Q: What does LAK on r2SCAN geometries give for an In atom (bonded to 5 O; 2.97 Å from the defect) at an O vacancy holding two H (charge +2; as one H on metal and a hydroxyl; the missing O was bonded to 2 In and 1 Ga; nearest metals Ga at 1.9 Å, In at 2.3 Å, In at 2.4 Å, In at 3.4 Å and Ga at 3.5 Å) in amorphous In-Ga oxide (In:Ga = 1:2) (remark: such values missed their lab check, which had only other elements; a learned potential made the glass; includes a lasting rearrangement of the glass)?
A: The ¹¹⁵In quadrupolar coupling constant C_Q is 286 MHz.

Task: estimate the r²SCAN result for an In atom (neighbours O at 2.05, 2.06, 2.19 and 2.48 Å; H at 1.82 Å; nearest metal In at 3.14 Å; 1.82 Å from the defect) at an O vacancy holding two H (charge +2; as one H on metal and a hydroxyl; the missing O was bonded to 4 In; nearest metals In at 2.0 Å, In at 2.3 Å, In at 2.4 Å, In at 2.9 Å and In at 4.0 Å) in non-crystalline In₂O₃ (remark: such values missed their lab check, which had only other elements; a learned potential made the glass).
Answer: ¹¹⁵In quadrupolar coupling constant C_Q -285 MHz and EFG asymmetry parameter η 0.47

Task: estimate the HSE06 on r2SCAN geometries result for an In atom (bonded to 4 O; to 5 O without the defect; 3.33 Å from the defect) at interstitial H (charge -1; as a hydroxyl; nearest metals In at 2.5 Å, In at 2.7 Å, In at 2.8 Å, In at 3.2 Å and In at 3.3 Å) in non-crystalline In–Ga–Zn oxide with [In]:[Ga]:[Zn] = 4:1:1 (remark: such values missed their lab check, which had only other elements; a learned potential made the glass; metals trap two of the electrons, and in HSE06 such forms are almost never as stable as charge +1; includes a lasting rearrangement of the glass).
Answer: ¹¹⁵In quadrupolar coupling constant C_Q -270 MHz

Q: What does LAK on r2SCAN geometries give for an In atom (with a share of the trapped electrons; neighbours O at 2.05, 2.25 and 2.35 Å; H at 2.23 Å; nearest metal In at 2.91 Å; 1.71 Å from the defect) at an O vacancy with one H 2.6 Å away (charge -1; as H on metal; the missing O was bonded to 3 In and 1 Ga; the metals nearest to the vacant site are In at 1.7 Å, Ga at 2.2 Å, In at 2.2 Å, Ga at 2.5 Å and Ga at 3.5 Å) in amorphous indium-gallium oxide (2:1 In:Ga) (remark: such values missed their lab check, which had only other elements; a learned potential made the glass; metals trap two of the electrons, and in HSE06 such forms are almost never as stable as charge +1)?
A: The ¹¹⁵In quadrupolar coupling constant C_Q is -446 MHz and the EFG asymmetry parameter η is 0.74.

Task: estimate the LAK on r2SCAN geometries result for an In atom (bonded to 5 O and 1 H; to 5 O without the defect; 2.22 Å from the defect) at an O vacancy holding one H (charge -1; as H on metal; the missing O was bonded to 2 In, 1 Ga and 1 Zn; nearest metals Ga at 1.9 Å, Zn at 2.1 Å, In at 2.2 Å, In at 2.4 Å and In at 3.6 Å) in amorphous In-Ga-Zn oxide (In:Ga:Zn = 3:2:1) (remark: such values missed their lab check, which had only other elements; a learned potential made the glass; it may ionize in a larger cell; metals trap two of the electrons, and in HSE06 such forms are almost never as stable as charge +1).
Answer: ¹¹⁵In quadrupolar coupling constant C_Q -289 MHz

Task: estimate the LAK on r2SCAN geometries result for an In atom (bonded to 6 O; 2.06 Å from the defect) at an O vacancy (charge +2; the missing O was bonded to 4 In; nearest metals In at 2.1 Å, In at 2.2 Å, In at 2.5 Å, In at 2.7 Å and In at 3.0 Å) in non-crystalline In–Ga–Zn oxide with [In]:[Ga]:[Zn] = 10:1:1 (remark: such values missed their lab check, which had only other elements; a learned potential made the glass; includes a lasting rearrangement of the glass).
Answer: ¹¹⁵In quadrupolar coupling constant C_Q 121 MHz